[r2SCAN] BaCu2GaS4 (space group I-42m): G = 22.3 GPa, E-modulus = 60.0 GPa, transverse contraction ratio = 0.34, theoretical density = 4.54 g/cm³, bulk modulus of elasticity = 60.0 GPa, Ranganathan–Ostoja-Starzewski anisotropy index = 0.66
[r2SCAN] Tl2Cd2UO6 (space group C2/m): electron density-of-states effective mass = 33 m0, effective density of states in the conduction band at 300 K = 4.8e+21 per cm³, ΔE to next CB = 0.55 eV, hole effective mass mp* = 0.76 m0, hole density-of-states effective mass = 0.79 m0, 300 K effective density of valence-band states NV = 1.8e+19 per cm³
[r2SCAN] Y₄Zn₂S (space group C2/m): bulk modulus K = 65 GPa
[r²SCAN+rVV10] Pb₂InNpCl₈ (space group P2/m): electron effective mass = 3.60 m0
[r2SCAN] Sc₃Pd₄Al (space group I4/mmm): principal EFG component Vzz at the Pd site = 3.43 ×10²¹ V/m², electric field gradient asymmetry η at the palladium nucleus = 0.60, magnitude of the Pd quadrupole coupling constant = 54.7 MHz, frequency of the uppermost Pd NQR line = 15.5 MHz, principal EFG component Vzz at the Al site = 0.18 ×10²¹ V/m², electric field gradient asymmetry η at the aluminum nucleus = 0.00
[r2SCAN] ErCuGe (space group P6₃mc): average volume of erbium atoms by Bader partitioning = 15.5 Å^3, average volume of copper atoms by Bader partitioning = 16.2 Å^3, average volume of germanium atoms by Bader partitioning = 22.8 Å^3
[r2SCAN] ScFe₃Rh₄ (space group P4/mmm): density of states at the Fermi level = 0.67 per eV per atom
[r²SCAN+rVV10] Ba₂MgZrS₅ (space group Cmc2₁): 5p-projected electron count per Ba site in the occupied bands = 6.0, occupied Ba 5p band centre relative to the VBM = -11.71 eV, 4d-projected electron count per Zr site in the occupied bands = 2.5, 3p-projected electron count per S site in the occupied bands = 5.1, occupied S 3p band centre relative to the VBM = -1.69 eV